First-principles data

According to DFT (r2SCAN), Be replacing Al in AlAs (net charge -1 e) has a radial distance R of the 4 nearest As atoms from Be of 2.31 Å and a force constant k of the Be–As stretch (4 nearest As atoms) of 3.4 eV/Å². According to hybrid DFT (HSE06), Be replacing In in InAs (net charge -1 e) has a radial distance R of the 4 nearest As atoms from Be of 2.35 Å and a force constant k of the Be–As stretch (4 nearest As atoms) of 2.8 eV/Å².